Simulation summary

Formula	Symmetry	Theory	Result
TlGe24Si11O71F	No. 1	r2SCAN	crystal density 3.46 g/cm^3; cohesive energy 5.32 eV atom⁻¹
MgPtTeO6	No. 163	r2SCAN	crystal density 7.21 g/cm^3; E_compound − E_competing phases -7 meV atom⁻¹; cohesive energy 4.37 eV atom⁻¹
NiMn3Ge4O16	No. 71	r2SCAN+U	crystal density 5.78 g/cm^3; E_compound − E_competing phases 50 meV atom⁻¹
Mn-Fe-Ga compound Mn4Fe3Ga2	No. 2	r2SCAN	crystal density 7.27 g/cm^3; E_compound − E_competing phases 83 meV atom⁻¹; cohesive energy 3.68 eV atom⁻¹; D(E_F) 0.51 per eV per atom
RbZn4As3	P4/mmm	r2SCAN+rVV10	crystal density 5.42 g/cm^3; E_compound − E_competing phases -18 meV atom⁻¹; cohesive energy 2.48 eV atom⁻¹
Pt2Sb3 (platinum antimonide)	No. 148	r2SCAN	crystal density 10.95 g/cm^3; E_compound − E_competing phases 95 meV atom⁻¹; cohesive energy 4.20 eV atom⁻¹; D(E_F) 0.41 per eV per atom
HfCo4B4 (hafnium cobalt boride)	No. 142	r2SCAN	crystal density 9.20 g/cm^3; E_compound − E_competing phases 65 meV atom⁻¹; cohesive energy 5.98 eV atom⁻¹; D(E_F) 0.31 per eV per atom
3R-AgCoO2	-	r2SCAN+U	crystal density 7.57 g/cm^3; E_compound − E_competing phases -84 meV atom⁻¹
Na-Mg-Rh-Bi compound Na4Mg4RhBi3	No. 12	r2SCAN	crystal density 4.70 g/cm^3; E_compound − E_competing phases 166 meV atom⁻¹; cohesive energy 2.30 eV atom⁻¹
RbLa2PS2	No. 164	r2SCAN+rVV10	crystal density 4.30 g/cm^3; E_compound − E_competing phases 3 meV atom⁻¹; cohesive energy 5.23 eV atom⁻¹
Mn-Co-Pt compound MnCo4Pt3	No. 166	r2SCAN	crystal density 13.79 g/cm^3; E_compound − E_competing phases 130 meV atom⁻¹; cohesive energy 5.06 eV atom⁻¹; D(E_F) 0.67 per eV per atom
Rb2CaCdF6 (rubidium calcium cadmium fluoride)	No. 124	r2SCAN	crystal density 4.20 g/cm^3; E_compound − E_competing phases -1 meV atom⁻¹; cohesive energy 4.21 eV atom⁻¹